Crystal & Symmetry & Functional & Intraband plasma frequency [eV] & rms Fermi velocity ⟨v_F²⟩^(1/2) [×10⁵ m/s] & ρ0 × λ [×10⁻¹⁶ Ω m²] & Plasma frequency along the direction where it is lowest [eV] & Drude plasma energy (maximum over directions) [eV] & Resistivity × MFP along the best axis [×10⁻¹⁶ Ω m²] \\
\hline
Ca₃Au₄P₂ & C2/m, no. 12 & r2SCAN meta-GGA & 3.90 & 8.75 & 28.9 & 0.82 & 5.06 & 17.2 \\
YTiCo₂ & P4/mmm, no. 123 & r2SCAN meta-GGA & 3.33 & 3.88 & 18.0 & 2.82 & 3.56 & 15.7 \\
In₁₂Sn₆Bi & R3̄m, no. 166 & r2SCAN meta-GGA & 4.30 & 7.04 & 20.3 & 4.19 & 4.51 & 19.2 \\
NiIr₂Ga₃ & P4/mmm, no. 123 & r2SCAN meta-GGA & 4.81 & 6.14 & 13.9 & 4.66 & 5.11 & 12.2 \\
Ba₂SrSbO₆ & R3̄, no. 148 & r2SCAN meta-GGA & 0.96 & 1.02 & 60.9 & 0.93 & 0.97 & 59.3 \\
Hf₂AuAl & Amm2, no. 38 & r2SCAN meta-GGA & 4.19 & 4.04 & 12.3 & 2.85 & 5.15 & 8.98 \\
Ca₂Pd₂Au₁₅ & R3̄m, no. 166 & r2SCAN meta-GGA & 5.37 & 8.79 & 15.7 & 4.97 & 6.11 & 12.3 \\
Ba₂Cu₁₂Zn₅ & R3̄m, no. 166 & r2SCAN meta-GGA & 4.36 & 4.79 & 13.5 & 4.13 & 4.77 & 11.8 \\
Cu₃Te₂ & P2₁/m, no. 11 & r2SCAN meta-GGA & 3.41 & 4.81 & 22.4 & 2.15 & 3.99 & 17.2 \\
Zr₂Ag₃Au₂ & Cmmm, no. 65 & r2SCAN meta-GGA & 4.18 & 4.53 & 13.7 & 2.85 & 5.75 & 7.51 \\
TiO & Pm, no. 6 & r2SCAN+U & 0.65 & 1.56 & 190 & 0.59 & 0.72 & 168 \\
HfZr₃Si₂ & Fmm2, no. 42 & r2SCAN meta-GGA & 3.41 & 4.43 & 20.0 & 2.76 & 4.42 & 12.2 \\
MgZr₃As₄ & Cmmm, no. 65 & r2SCAN meta-GGA & 4.15 & 5.69 & 17.2 & 3.98 & 4.36 & 15.4 \\
CaCu₂GaS₄ & I4̄2m, no. 121 & r2SCAN meta-GGA & 1.67 & 2.54 & 46.7 & 0.63 & 2.00 & 33.0 \\
Ba₃Ag₄Zn₄ & Immm, no. 71 & r2SCAN meta-GGA & 3.61 & 4.67 & 19.6 & 3.45 & 3.80 & 17.9 \\
Ag₂In₄Sn & Cm, no. 8 & r2SCAN meta-GGA & 4.45 & 6.83 & 18.0 & 3.83 & 5.08 & 14.6 \\
TiNb₁₄Ir & Cmmm, no. 65 & r2SCAN meta-GGA & 5.25 & 4.01 & 7.85 & 4.28 & 6.49 & 5.24 \\
Nb₄InC₂N & P6̄m2, no. 187 & r2SCAN meta-GGA & 4.40 & 5.18 & 13.8 & 2.68 & 5.05 & 10.8 \\
CaRuBN & P4/nmm, no. 129 & r2SCAN meta-GGA & 5.16 & 5.81 & 11.5 & 1.03 & 6.28 & 7.82 \\
YSc₂Ga₄ & Immm, no. 71 & r2SCAN meta-GGA & 3.19 & 3.62 & 18.5 & 2.41 & 3.69 & 14.3 \\
Ti₂RhPd & P4/mmm, no. 123 & r2SCAN meta-GGA & 4.07 & 3.45 & 11.6 & 2.98 & 4.52 & 9.50 \\
BaCaPd2In2 & P-3m1 & r2SCAN meta-GGA & 4.17 & 5.26 & 16.7 & 2.60 & 4.77 & 13.8 \\
La2YScTe4 & P2/m & r2SCAN+rVV10 & 4.55 & 6.04 & 15.2 & 4.45 & 4.71 & 14.3 \\
Sr₂AuSi & Amm2, no. 38 & r2SCAN meta-GGA & 2.81 & 4.23 & 28.7 & 1.70 & 3.62 & 19.1 \\